DFT results

formula & space group & system & method & result \\
\hline
CaI2 & Pnnm & (001) surface, 9.1 Å film & DFT (r2SCAN) & EA 2.2 eV \\
HfTaTiRuO$_8$ & No. 2 & - & DFT-PBEsol & E$_{form}$ -2.7 eV/atom \\
Al2Ga2SbAs3 & Cmm2 & - & DFT (r2SCAN) & E$_{form}$ -0.4 eV/atom \\
TiNbO4 & Cmmm & - & PET-OMat-S (machine-learned potential) & atomic volume 12 Å³/atom \\
CdZnS$_2$(11-20) surface & No. 156 & 3.9 Å film & PBE+D4 & EA 3.5 eV \\
Li$_2$O & No. 225 & neutral Va$_\text{Li}$, 48-atom cell & DFT-PBE & average displacement of first-nearest-neighbor atoms away from the defect site 0.133 Å; greatest distance moved by any host atom 0.195 Å \\
VTaO$_4$ & No. 31 & - & DFT (LDA) & atomic volume 11 Å³/atom \\
HfZrO$_4$ & No. 59 & - & DFT-PBEsol & calculated minimum direct band gap 4.205 eV \\